Simulation summary

HSE06 on r2SCAN geometries gives an O atom (bonded to 1 In and 2 Ga at 1.79 to 2.11 Å) in amorphous indium gallium zinc oxide with an atomic ratio of In:Ga:Zn = 1:4:1 (defect-free, quenched sample 3) (remark: such values missed their lab check; a learned potential made the glass) a quadrupole coupling C_Q of ¹⁷O of 4.43 MHz. LAK on r2SCAN geometries predicts that an O atom (bonded to 3 Ga; 3.56 Å from the defect) at interstitial H (charge +1; as a hydroxyl; nearest metals Ga at 2.4 Å, Ga at 2.5 Å, Ga at 2.9 Å, Ga at 3.1 Å and Zn at 3.3 Å) in non-crystalline Ga-Zn oxide of metal composition Ga:Zn = 5:1 (remark: such values missed their lab check; a learned potential made the glass) has a quadrupole coupling C_Q of ¹⁷O of 4.99 MHz. r2SCAN predicts that an O atom (bonded to 1 In, 1 Ga and 1 Zn; to 2 In, 1 Ga and 1 Zn without the defect; 2.61 Å from the defect) at an O vacancy holding one H (charge -1; as H on metal; the missing O was bonded to 2 In and 2 Zn; nearest metals Zn at 1.7 Å, Zn at 1.9 Å, In at 2.4 Å, Zn at 2.5 Å and Ga at 3.2 Å) in amorphous indium gallium zinc oxide with an atomic ratio of In:Ga:Zn = 3:1:1 (remark: such values missed their lab check; a learned potential made the glass; it may ionize in a larger cell; metals trap two of the electrons, and in HSE06 such forms are almost never as stable as charge +1; includes a lasting rearrangement of the glass) has a quadrupole coupling C_Q of ¹⁷O of 5.35 MHz and a field-gradient asymmetry η of 0.54. HSE06 on r2SCAN geometries predicts that an O atom (bonded to 3 Ga; 3.08 Å from the defect) at an O vacancy (charge +2; the missing O was bonded to 3 Ga; nearest metals Ga at 2.0 Å, Ga at 2.5 Å, Ga at 3.1 Å, Ga at 3.5 Å and Ga at 3.5 Å) in non-crystalline Ga-Zn oxide of metal composition Ga:Zn = 2:1 (remark: such values missed their lab check; a learned potential made the glass) has a quadrupole coupling C_Q of ¹⁷O of 5.91 MHz. LAK on r2SCAN geometries gives an O atom (bonded to 1 Ga and 2 Zn; 3.64 Å from the defect) at interstitial H (charge +1; as a hydroxyl; nearest metals Zn at 2.3 Å, Zn at 2.4 Å, Zn at 2.4 Å, Ga at 2.6 Å and Zn at 3.1 Å) in non-crystalline Ga-Zn oxide of metal composition Ga:Zn = 1:5 (remark: such values missed their lab check; a learned potential made the glass; includes a lasting rearrangement of the glass) a quadrupole coupling C_Q of ¹⁷O of 4.38 MHz. HSE06 on r2SCAN geometries gives an O atom (bonded to 1 Ga and 3 Zn; 3.19 Å from the defect) at an O vacancy (charge +2; the missing O was bonded to 1 Ga and 3 Zn; nearest metals Ga at 2.1 Å, Zn at 2.7 Å, Zn at 2.8 Å, Zn at 2.9 Å and Ga at 3.2 Å) in non-crystalline Ga-Zn oxide of metal composition Ga:Zn = 1:1 (remark: such values missed their lab check; a learned potential made the glass; includes a lasting rearrangement of the glass) a quadrupole coupling C_Q of ¹⁷O of 2.28 MHz. LAK on r2SCAN geometries predicts that an O atom (bonded to 2 Ga; 1.63 Å from the defect) at interstitial H (charge +1; as a hydroxyl; nearest metals Ga at 2.2 Å, Ga at 2.4 Å, Ga at 2.7 Å, Ga at 2.7 Å and Ga at 2.8 Å) in non-crystalline In-Ga oxide of metal composition In:Ga = 1:2 (remark: such values missed their lab check; a learned potential made the glass; includes a lasting rearrangement of the glass) has a quadrupole coupling C_Q of ¹⁷O of -5.12 MHz. HSE06 on r2SCAN geometries predicts that an O atom (bonded to 1 In and 2 Ga; 3.70 Å from the defect) at an O vacancy holding two H (charge 0; as two H on metals; the missing O was bonded to 1 In and 2 Ga; nearest metals Ga at 2.0 Å, In at 2.0 Å, Ga at 2.4 Å, Ga at 3.0 Å and Ga at 3.2 Å) in non-crystalline In-Ga oxide of metal composition In:Ga = 1:5 (remark: such values missed their lab check; a learned potential made the glass) has a quadrupole coupling C_Q of ¹⁷O of 5.36 MHz. LAK on r2SCAN geometries predicts that an O atom (bonded to 3 In; 2.49 Å from the defect) at interstitial H (charge +1; as a hydroxyl; nearest metals In at 2.6 Å, In at 2.7 Å, In at 2.7 Å, In at 3.0 Å and In at 3.1 Å) in amorphous In-Ga-Zn oxide (In:Ga:Zn = 4:1:1) (remark: such values missed their lab check; a learned potential made the glass) has a quadrupole coupling C_Q of ¹⁷O of 5.05 MHz. r2SCAN predicts that an O atom (bonded to 3 Ga; 2.65 Å from the defect) at an O vacancy holding one H (charge -1; as H on metal; the missing O was bonded to 3 Ga; nearest metals Ga at 1.6 Å, Ga at 1.9 Å, Ga at 2.1 Å, Ga at 3.2 Å and Ga at 3.4 Å) in non-crystalline Ga<sub>2</sub>O<sub>3</sub> (remark: such values missed their lab check; a learned potential made the glass; metals trap two of the electrons) has a quadrupole coupling C_Q of ¹⁷O of 5.17 MHz and a field-gradient asymmetry η of 0.17. HSE06 on r2SCAN geometries predicts that an O atom (bonded to 4 In; 3.23 Å from the defect) at an O vacancy (charge +2; the missing O was bonded to 3 In; nearest metals In at 2.3 Å, In at 2.5 Å, In at 3.0 Å, In at 3.6 Å and In at 3.7 Å) in non-crystalline In-Zn oxide of metal composition In:Zn = 5:1 (remark: such values missed their lab check; a learned potential made the glass; includes a lasting rearrangement of the glass) has a quadrupole coupling C_Q of ¹⁷O of 1.89 MHz. r2SCAN predicts that an O atom (bonded to 2 In, 1 Ga and 1 Zn; 2.88 Å from the defect) at an O vacancy with one H 2.3 Å away (charge -1; as H on metal; the missing O was bonded to 2 In and 2 Ga; the metals nearest to the vacant site are In at 1.8 Å, Ga at 2.2 Å, In at 2.4 Å, Ga at 2.4 Å and In at 2.8 Å) in amorphous indium gallium zinc oxide with an atomic ratio of In:Ga:Zn = 3:2:1 (remark: such values missed their lab check; a learned potential made the glass; metals trap two of the electrons, and in HSE06 such forms are almost never as stable as charge +1) has a quadrupole coupling C_Q of ¹⁷O of 2.62 MHz and a field-gradient asymmetry η of 0.59. HSE06 on r2SCAN geometries gives an O atom (bonded to 1 In and 3 Zn; 3.99 Å from the defect) at an O vacancy holding one H (charge -1; as H on metal; the missing O was bonded to 2 In and 2 Zn; nearest metals In at 1.7 Å, Zn at 1.9 Å, In at 2.1 Å, Zn at 2.4 Å and Ga at 3.4 Å) in amorphous InGaZnO<sub>4</sub> generated with a cooling rate of 3 K/ps (remark: such values missed their lab check; a learned potential made the glass; it may ionize in a larger cell; metals trap two of the electrons, and in HSE06 such forms are almost never as stable as charge +1) a quadrupole coupling C_Q of ¹⁷O of -2.59 MHz. r2SCAN predicts that an O atom (bonded to 1 Ga and 2 Zn; 4.00 Å from the defect) at interstitial H (charge +1; as a hydroxyl; nearest metals Zn at 2.4 Å, Zn at 2.4 Å, Zn at 2.5 Å, Ga at 2.6 Å and Zn at 2.6 Å) in amorphous indium gallium zinc oxide with an atomic ratio of In:Ga:Zn = 1:3:6 (remark: such values missed their lab check; a learned potential made the glass) has a quadrupole coupling C_Q of ¹⁷O of 3.25 MHz and a field-gradient asymmetry η of 0.68. r2SCAN gives an O atom (bonded to 1 Ga and 2 Zn; 2.88 Å from the defect) at interstitial H (charge -1; as H on metal; nearest metals Zn at 1.6 Å, Zn at 1.7 Å, Ga at 2.5 Å, Zn at 2.9 Å and Zn at 2.9 Å) in non-crystalline Ga-Zn oxide of metal composition Ga:Zn = 1:2 (remark: such values missed their lab check; a learned potential made the glass; usually not the lowest form at this charge; includes a lasting rearrangement of the glass) a quadrupole coupling C_Q of ¹⁷O of 4.67 MHz and a field-gradient asymmetry η of 0.20. LAK on r2SCAN geometries predicts that an O atom (bonded to 2 In and 2 Zn; 3.10 Å from the defect) at an O vacancy with one H 3.9 Å away (charge -1; as H on metal; the missing O was bonded to 2 Ga and 1 Zn; the metals nearest to the vacant site are Ga at 1.3 Å, Ga at 2.1 Å, In at 2.1 Å, Ga at 3.3 Å and Ga at 3.4 Å) in amorphous indium gallium zinc oxide with an atomic ratio of In:Ga:Zn = 1:2:1 (remark: such values missed their lab check; a learned potential made the glass; metals trap two of the electrons, and in HSE06 such forms are almost never as stable as charge +1) has a quadrupole coupling C_Q of ¹⁷O of 3.77 MHz. LAK on r2SCAN geometries predicts that an O atom (bonded to 1 In and 4 Zn; 2.81 Å from the defect) at interstitial H (charge -1; as a hydroxyl; nearest metals Zn at 2.3 Å, Zn at 2.4 Å, Zn at 2.5 Å, Zn at 2.6 Å and In at 2.8 Å) in amorphous indium gallium zinc oxide with an atomic ratio of In:Ga:Zn = 2:1:3 (remark: such values missed their lab check; a learned potential made the glass; metals trap two of the electrons, and in HSE06 such forms are almost never as stable as charge +1; includes a lasting rearrangement of the glass) has a quadrupole coupling C_Q of ¹⁷O of 3.00 MHz. r2SCAN predicts that an O atom (bonded to 1 In, 1 Ga and 1 Zn; 2.97 Å from the defect) at an O vacancy holding two H (charge +2; as one H on metal and a hydroxyl; the missing O was bonded to 1 In, 1 Ga and 2 Zn; nearest metals Zn at 2.0 Å, Zn at 2.0 Å, In at 2.2 Å, Ga at 2.4 Å and Zn at 3.4 Å) in amorphous indium gallium zinc oxide with an atomic ratio of In:Ga:Zn = 1:1:2 (remark: such values missed their lab check; a learned potential made the glass) has a quadrupole coupling C_Q of ¹⁷O of 5.38 MHz and a field-gradient asymmetry η of 0.60. HSE06 on r2SCAN geometries predicts that an O atom (bonded to 4 Zn; 3.55 Å from the defect) at an O vacancy with one H 3.4 Å away (charge -1; as H on metal; the missing O was bonded to 1 Ga and 2 Zn; the metals nearest to the vacant site are Zn at 1.6 Å, Zn at 1.7 Å, Zn at 2.1 Å, Zn at 2.2 Å and Zn at 3.3 Å) in amorphous indium gallium zinc oxide with an atomic ratio of In:Ga:Zn = 1:1:4 (remark: such values missed their lab check; a learned potential made the glass; it may ionize in a larger cell; metals trap two of the electrons, and in HSE06 such forms are almost never as stable as charge +1; includes a lasting rearrangement of the glass) has a quadrupole coupling C_Q of ¹⁷O of 2.72 MHz. HSE06 on r2SCAN geometries predicts that an O atom (bonded to 4 In; 2.89 Å from the defect) at an O vacancy holding one H (charge +1; as H on metal; the missing O was bonded to 2 In and 2 Zn; nearest metals Zn at 1.7 Å, In at 2.0 Å, In at 2.6 Å, Zn at 2.8 Å and Zn at 3.0 Å) in amorphous indium gallium zinc oxide with an atomic ratio of In:Ga:Zn = 5:1:6 (remark: such values missed their lab check; a learned potential made the glass; the sign means little, as η is near 1) has a quadrupole coupling C_Q of ¹⁷O of 3.62 MHz. LAK on r2SCAN geometries gives an O atom (bonded to 4 In; 2.83 Å from the defect) at an O vacancy (charge 0; the missing O was bonded to 2 In and 2 Ga; nearest metals Ga at 1.5 Å, Ga at 1.7 Å, In at 2.5 Å, In at 2.7 Å and In at 3.6 Å) in non-crystalline In-Ga oxide of metal composition In:Ga = 3:1 (remark: such values missed their lab check; a learned potential made the glass) a quadrupole coupling C_Q of ¹⁷O of 1.48 MHz. HSE06 on r2SCAN geometries predicts that an O atom (bonded to 4 Zn; 3.19 Å from the defect) at an O vacancy (charge +2; the missing O was bonded to 1 In and 3 Zn; nearest metals Zn at 2.2 Å, Zn at 2.4 Å, Zn at 2.4 Å, In at 2.6 Å and Zn at 3.1 Å) in amorphous In-Zn oxide (In:Zn = 1:3) (remark: such values missed their lab check; a learned potential made the glass) has a quadrupole coupling C_Q of ¹⁷O of 3.09 MHz. HSE06 on r2SCAN geometries predicts that an O atom (bonded to 1 In and 2 Ga; to 2 In and 1 Ga without the defect; 3.58 Å from the defect) at an O vacancy with one H 3.3 Å away (charge -1; as H on metal; the missing O was bonded to 1 In and 2 Ga; the metals nearest to the vacant site are In at 1.5 Å, Ga at 1.7 Å, Ga at 2.7 Å, Ga at 3.5 Å and In at 3.7 Å) in non-crystalline In-Ga oxide of metal composition In:Ga = 1:1 (remark: such values missed their lab check; a learned potential made the glass; metals trap two of the electrons, and in HSE06 such forms are almost never as stable as charge +1) has a quadrupole coupling C_Q of ¹⁷O of 4.18 MHz. r2SCAN gives an O atom (bonded to 2 In and 2 Zn; 3.60 Å from the defect) at interstitial H (charge +1; as a hydroxyl; nearest metals Zn at 2.4 Å, Zn at 2.4 Å, Zn at 2.5 Å, Zn at 2.6 Å and In at 2.8 Å) in amorphous In-Zn oxide (In:Zn = 1:2) (remark: such values missed their lab check; a learned potential made the glass) a quadrupole coupling C_Q of ¹⁷O of -1.78 MHz and a field-gradient asymmetry η of 0.57.